B3LYP-D4/C-PCM predicts that the third transition state in the aqueous oxidation of the Ge-Si bond of Ge(OH)3-SiH3 (a cluster model of SiGe) by peracetic acid with HF (3 further explicit waters, etchant at 1 mol/L, its parts already together, multistep oxidation; at this point: H transfer) has a Ge–Si distance to the leaving group of 2.449 Å and an imaginary frequency (absolute value) of 560 cm-1.

HSE predicts that interstitial H in amorphous Sn-Zn oxide (Sn:Zn = 1:1) (18 sampled sites that can trap electrons, Fermi level at the conduction band minimum) (remark: a learned potential made the glass; not checked against measurements) has a site fraction with stable q = +1 of 100 %.